Calculated properties

| Compound | Symmetry | System | Functional | Solution energy of I on the C site [eV] | Solution energy of I on the C site at saturation [eV] | I_C defect relaxation volume ΔV_rel [Å^3] |
|---|---|---|---|---|---|---|
| TiTaC2 | P4/mmm | iodine dissolved at low concentration | r2SCAN | 6.56 | 7.41 | 20.8 |